When HgMgSi2P4 (#82) is calculated with r2SCAN, the strongest infrared line is 479 cm-1, the strongest infrared line's intensity is 1534 km/mol, the total infrared intensity is 3617 km/mol and the highest polar longitudinal frequency is 507 cm-1.
We ran r²SCAN and HSE06 on MgMnCr4Se8 (F-43m) and found that its strongest infrared line is 254 cm-1, its strongest infrared line's intensity is 1510 km/mol, its total infrared intensity is 2685 km/mol and its highest polar longitudinal frequency is 312 cm-1.
When VO2 (I4/m) is calculated with r²SCAN+U and HSE06, the strongest infrared line is 471 cm-1, the strongest infrared line's intensity is 1645 km/mol, the total infrared intensity is 4921 km/mol and the highest polar longitudinal frequency is 849 cm-1.
We ran r2SCAN on bradleyite (Na3MgCO7P) and found that its strongest infrared line is 1427 cm-1, its strongest infrared line's intensity is 1000 km/mol, its total infrared intensity is 6581 km/mol and its highest polar longitudinal frequency is 1595 cm-1.
When CsHf2Br9 (P2/c) is calculated with r²SCAN+rVV10 and r²SCAN, the strongest infrared line is 221 cm-1, the strongest infrared line's intensity is 266 km/mol, the total infrared intensity is 1118 km/mol and the highest polar longitudinal frequency is 251 cm-1.
We ran r2SCAN on P2Te3O11 (#14) and found that its strongest infrared line is 1089 cm-1, its strongest infrared line's intensity is 1952 km/mol, its total infrared intensity is 19109 km/mol and its highest polar longitudinal frequency is 1172 cm-1.
We ran r2SCAN on Hf2SrF10 (#15) and found that its strongest infrared line is 454 cm-1, its strongest infrared line's intensity is 572 km/mol, its total infrared intensity is 3623 km/mol and its highest polar longitudinal frequency is 627 cm-1.
When TlNbOBr4 (C2) is calculated with r²SCAN+rVV10 and r²SCAN, the strongest infrared line is 694 cm-1, the strongest infrared line's intensity is 2407 km/mol, the total infrared intensity is 3646 km/mol and the highest polar longitudinal frequency is 785 cm-1.